formula  space group  system  functional  net spin magnetization summed over all Cd sites [electrons]  net spin magnetization summed over all Ga sites [electrons]  net spin magnetization summed over all N sites [electrons]  net spin magnetization summed over all Si sites [electrons]
wurtzite GaN  P6₃mc  silicon–cadmium complex (Si_Ga–Cd_Ga), q = +1, S = 1/2, approximately C1 symmetry  PBEsol on HSE06 geometries  0.04  0.00  0.96  0.00